Calculated properties

Compound  Space group  Case  Theory  Result  lab value
Ag3Cl2Br  P-6m2  -  MACE-MPA-0 (machine-learned potential)  formation energy from the elements -0.48 eV/atom  -
CdSnS₂  R3m  ε_[11̄00] = +0.75%, uniaxial  PBE+D3(BJ)  average lateral strain -0.269 %  -
ZnS  P3m1  -  PBE0@PBE  calculated direct band gap 4.155 eV  ZnS (β, F-43m): band gap 3.6 eV (0 K)
ZrTi₃N₄  C2/m  ε_[001] = -0.75%, uniaxial  DFT-PBE  a-axis lattice constant 10.19 Å; lattice constant b 3.076 Å; c-axis lattice parameter 5.300 Å; theoretical density 5.903 g/cc; mean nearest-neighbor separation 2.114 Å; smallest first-neighbour distance of nitrogen 2.074 Å  -
Hf₂InC MAX phase  -  (0001) in-plane biaxial strain of +4.5%  PET-MAD-S 1.6 (machine-learned potential)  volume per atom 18.8 Å³ per atom  -
Mg₅Zn₃S₈  R3m  at 5 GPa  MACE-MPA-0 (machine-learned potential)  volume per atom 16.5 Å³ per atom  -
HfZr₂CN₂  P3m1  -  PET-OMat-S (machine-learned potential)  volume per atom 12.3 Å³ per atom  -
CoBr₂  -  two-dimensional structure, uniaxial strain of +1.6% parallel to the shortest primitive vector  DFT-PBEsol  near-Fermi-level density of states (DOS, window half-width ≈ 0.2 eV) 1.579 states/eV per atom; spin polarization near the Fermi level -90.35 %; largest atomic spin magnetic moment 2.364 μ_B; strain energy 0.306 meV per atom; 2D uniaxial stress σ (positive in tension) 0.368 N/m  -